First-principles data

* Na₂YScSe₄ in P2/m, No. 10, substitutional S impurity at the Se site (SSe) (next to 3 Na, 2 Sc and 1 Y), doped with 12.5% sulfur: HSE06 hybrid DFT lattice constant a 6.941 Å, lattice constant b 4.006 Å, lattice constant c 7.282 Å, mean distance from the doped site to its 6 nearest neighbours 2.867 Å, change in volume per atom -1.456 %
* TaRhGe(010) surface in Pnma, No. 62, 3.8 Å slab: rev-vdW-DF2 (remark: doubtful: it includes the strain energy of another functional's geometry) surface energy 2.1 J/m²
* Ni2InBi in P-6m2, neutral Bi vacancy (site 1 of 2), 36-atom cell: r2SCAN meta-GGA density of states within about 0.4 eV of the Fermi level 0.654 states/eV per atom
* InBi₃SSeTe₄ in Cm, No. 8: r²SCAN+D3(BJ) formation energy -0.3 eV per atom
* Y2Ge3 in Immm, (001) surface, 8.3 Å film: GGA-PBEsol surface energy 1.8 J/m²
* Ca2Zn3Al in P63/mmc: HSEsol density of states within about 0.4 eV of the Fermi level 0.325 states/eV per atom
* Ti₅Mo₃(110) surface in P4/mmm, No. 123, 4.5 Å slab: HSE06 hybrid DFT density of states within about 0.2 eV of the Fermi level 0.706 states/eV per atom
* Zr6AuAg in I4/mmm, neutral Au vacancy, 32-atom cell: SOGGA11 density of states within about 0.4 eV of the Fermi level 0.906 states/eV per atom
* LaRu₂Sb₂, (101) film, slab thickness of about 8 Å, indexed in the ordered cell, Sb atoms nearest the surface replaced with As: GGA-PBEsol magnetic moment 0.1 μB per atom
* Y₅InAl₄ in P4/mmm, No. 123: PET-OMAD-S (machine-learned potential) lowest optical phonon at the zone centre (negative if imaginary) 59.28 cm⁻¹
* Sc₄PtCu₂Ga(101̄0) surface in R3̄m, No. 166, 5.3 Å slab: GGA-PBEsol work function 3.5 eV
* NbMo₃S₃Se₅ in Cm, No. 8, substitutional Cl impurity at the S site (ClS) (next to 2 Mo and 1 Nb), substituted fraction x = 1/6: r²SCAN+D3(BJ) density of states within about 0.4 eV of the Fermi level 0.201 states/eV per atom